Simulation summary

DFT (PBE) gives a 2D sheet of BiSbSe<sub>3</sub> an ionization potential of 5.6 eV. DFT (PBEsol) gives a 2D sheet of ordered WS<sub>1.5</sub>Se<sub>0.5</sub> (remark: doubtful) an ionization potential of 5.8 eV. r2SCAN meta-GGA predicts that a 2D sheet of molybdenum disulphide has an ionization potential of 6.1 eV. DFT (PBE) gives a 2D sheet of TiHf<sub>2</sub>S<sub>4</sub>Se<sub>2</sub> an ionization potential of 5.8 eV. DFT (PBEsol) predicts that a 2D sheet of BiSbTe<sub>3</sub> (biaxial in-plane strain ε = +3%) has an ionization potential of 5.3 eV. HSE06 hybrid DFT gives a 2D sheet of IrNbS<sub>4</sub> (cell parameters taken from TaNbS<sub>4</sub>) an ionization potential of 5.4 eV. HSE06 hybrid DFT predicts that a sheet of HfS2 has an ionization potential of 7.0 eV. DFT (PBE) gives a 2D sheet of HfSSe an ionization potential of 5.6 eV. TPSS gives a 2D sheet of molybdenum(VI) oxide (biaxial in-plane strain ε = +1%) an ionization potential of 8.6 eV. DFT-LDA gives a sheet of BiScS3 an ionization potential of 6.6 eV. DFT (PBE) gives a 2D sheet of ordered CrI<sub>0.5</sub>Br<sub>2.5</sub> (biaxial in-plane strain ε = +2%) (remark: doubtful) an ionization potential of 6.1 eV. DFT (PBEsol) predicts that a 2D sheet of gallium(II) sulfide has an ionization potential of 6.3 eV.